Calculated properties

[r2SCAN + one-dimensional multiphonon theory with HSE06 coupling] monoclinic hafnium oxide, pair made of a H interstitial defect and a H interstitial defect (H_i–H_i), μ_tot(q = -1) = 1 μB, μ_tot(q = -2) = 0 μB, q = -2 in a metastable atomic configuration (remark: one charge is never the lowest (negative U); the pair isn't bound at some charges; one vibration describes it poorly; the carrier changes its orbital on the way; the host also self-traps holes; other routes probably dominate; depends on where the coupling is taken; such values missed their lab check badly, and real capture can be far faster): direct multiphonon capture cross-section at 300 K (hole capture at charge -2) = 6.2e-20 cm²
[HSE06 + one-dimensional multiphonon theory] β-silicon nitride, Ir interstitial defect (Ir_i), μ_tot(q = -2) = 1 μB, μ_tot(q = -3) = 0 μB, q = -3 in a metastable atomic configuration (remark: one charge is never the lowest (negative U); the repulsion is overstated; such values missed their lab check badly, and real capture can be far faster): direct multiphonon capture cross-section at 300 K (electron capture at charge -2) = 4.4e-22 cm², direct multiphonon capture cross-section at 150 K (electron capture at charge -2) = 1.2e-23 cm², direct multiphonon capture cross-section at 450 K (electron capture at charge -2) = 2.7e-21 cm², direct multiphonon capture coefficient at 300 K (electron capture at charge -2) = 6e-15 cm³/s, activation energy of the capture cross-section near 300 K (electron capture at charge -2) = 0.12 eV